First-principles data

## Mo–I pair (neutral atoms, isolated), lowest electronic state found, relative to the separate atoms
scalar-relativistic Hartree-Fock results
remark: not checked against measurements
pair interaction energy at an interatomic distance of 0.35 Å: 8593.8 eV
pair interaction energy at an interatomic distance of 0.4 Å: 5916.7 eV
pair interaction energy at an interatomic distance of 0.45 Å: 4264.2 eV
pair interaction energy at an interatomic distance of 0.5 Å: 3176.8 eV
pair interaction energy at an interatomic distance of 0.6 Å: 1833.4 eV
pair interaction energy at an interatomic distance of 0.7 Å: 1066.4 eV

## gas-phase dissociation Si(iBu)Cl3 → SiCl3 + iBu
r²SCAN-D4//ωB97X-D3(BJ) results
remark: not checked against measurements
energy required to break the bond at T = 0 K: 3.52 eV

## reaction RuCp2* → Ru(cyclo[CCHCHCHCH])(Cp)* + H* on Ru(0001) precovered with 10.1 O per nm², 1.59 nm² cell
harmonic transition-state theory on rev-vdW-DF2 results
remark: this method missed its lab check on clean surfaces' barriers; the barrier may be too low, as DFT didn't follow the whole path; any barrier to entering the layer is left out; may be too fast, as any rise to the separated fragments isn't counted
base-10 logarithm of the reaction probability per incident gas molecule at 300 °C, if not blocked by the layer: 0.0

## clean (0001) surface of cobalt, reaction CoCp2 → Co(C5H5)* + C5H5* (CoCp2 = bis(cyclopentadienyl)cobalt) at a full inhibitor layer of aniline (bound by aniline → C6H6N* + ½ H2; 2.0 per nm²), less one molecule per cell,, 1.47 nm² cell, gas at 10 Pa
transition-state theory on rev-vdW-DF2//r²SCAN+rVV10 results
remark: not checked against measurements; from a constrained structure, not a true saddle; with estimated vibrations
Arrhenius activation energy of the reaction from the adsorbed state at 250 °C: 0.62 eV
lg(k/s⁻¹) for the reaction starting from the adsorbed state, 250 °C: 5.2
log k_b (base 10, backward reaction, s⁻¹) at 250 °C: -3.6
log10 γ (γ = reaction probability per collision) at 250 °C: -2.4

## Si-terminated fluorite NiSi2(111) / 7 atomic planes of N-terminated rock-salt TiN(111) / Si-terminated fluorite NiSi2(111) junction, listed from the bottom up, matched at 7:12:7 surface cells, strained by up to 1.9%, each crystal's close-packed rows turned from the last one's by 11° then 11°, the two leads aligned
LAK + Landauer transport results
remark: the same calculation in r2SCAN missed its lab check on sharp joins of pure metals; an idealized interface
specific resistance (resistance × area): 3.78 fΩ m²
mean electron reflection probability: 66.7 %
area-normalized Landauer conductance: 0.1762 ×10¹⁵ S/m²

## [Ru(NH2OH)2(OH)(H2O)3]²⁺(aq), octahedral, doublet, ligand bound by 2 amine N, protonated at O on N ×2; ligand, in any protonation state: hydroxylamine
ωB97M-V/SMD//B3LYP-D4 with no outer waters results
IAO partial charge of Ru: 1.26 e
mean q_IAO per NH2OH ligand: 0.30 e
average IAO charge per water ligand: 0.19 e
IAO fragment charge of the hydroxido ligand: -0.43 e
intrinsic atomic orbital (IAO) charge of the most positive hydrogen: 0.447 e
Ru atomic spin density: 0.87

## amorphous HfO2 with 6.7 OH per nm², N atom (bonded to 2 C and Zr; one of 2 alike) of intact adsorbed Zr(NMe2)4, coverage 0.84 per nm²
r²SCAN ΔSCF on r²SCAN+rVV10 geometries results
remark: not checked against measurements; one small patch, and a learned potential made the glass; at best metastable, as a reacted form is lower; a bond of the surface opens
ΔE_b(N 1s) vs. gas-phase Zr[N(CH3)2]4 (N bonded to 2 C and Zr): -0.70 eV
initial-state N 1s binding-energy shift vs. N bound to 2 C and Zr in Zr(NMe2)4(g): 0.05 eV
final-state (screening) part of the N 1s shift (relative to N bonded to 2 C and Zr in gaseous Zr(NMe2)4): -0.75 eV

## unsupported ultrathin film of rutile-phase TiO2 (P42/mnm) consisting of 10 cation planes parallel to (001), in-plane lattice relaxed, with areas as cut, bare
r²SCAN+rVV10 results
remark: not checked against measurements; these methods wrongly put other TiO2 phases below rutile
energy relative to bulk rutile (P42/mnm): 436.7 meV per cation